First-principles data

KHg2-type SrAl₂ (r2SCAN-optimized geometry with lattice parameters a < c < b) was studied in LAK + Boltzmann transport with a constant mean free path (remark: not checked against measurements), where its transverse orbital magnetoresistance ratio averaged over three axes for field times mean free path of 100 T nm equals 2.5 %, its transverse orbital magnetoresistance ratio averaged over three axes for field times mean free path of 1000 T nm equals 110 %, its orbital Δρ_∥/ρ_0 averaged over three axes at Bℓ = 100 T·nm equals 0.48 % and its orbital Δρ_∥/ρ_0 averaged over three axes at Bℓ = 1000 T·nm equals 9.3 %.

Within scalar-relativistic PBE0, an isolated neutral Mg–Ir atom pair (zero of energy at infinitely separated atoms, lowest electronic state obtained) (remark: not checked against measurements; lacks spin-orbit coupling, which matters here) is found to have an interaction energy at a separation of 1.5 Å of 11.45 eV, an interaction energy at a separation of 1.6 Å of 7.126 eV, an interaction energy at a separation of 1.8 Å of 1.878 eV, an interaction energy at a separation of 2 Å of -0.329 eV and an interaction energy at a separation of 2.2 Å of -1.102 eV.

An O atom (bonded to 2 In and 2 Zn; 3.01 Å from the defect) at an O vacancy (charge 0; the missing O was bonded to 2 In and 3 Zn; nearest metals Zn at 2.0 Å, In at 2.0 Å, Zn at 2.1 Å, In at 2.2 Å and Zn at 2.5 Å) in amorphous ternary oxide containing indium and zinc in a mole ratio of 1 to 2 was studied in r2SCAN (remark: not checked against measurements; a learned potential made the glass; it may ionize in a larger cell; with the core hole its sign may differ), where its O 1s BE shift (initial state only) vs. mean O BE of the defect-free film equals -0.49 eV and its O 1s BE shift (initial state only, same atom, defective minus pristine) equals 0.12 eV.

Within PBEsol on HSE06 geometries, P on Si's site next to a vacancy of N in β-Si3N4 (P63/m) (charge +1, spin 1/2, on the N site with 3 Si at a mean 1.74 Å, about C1 symmetry) (remark: this charge is never the stable one) is found to have a total spin population on the N atoms of 0.37 electrons, a total spin population on the P atoms of 0.26 electrons and a total spin population on the Si atoms of 0.37 electrons.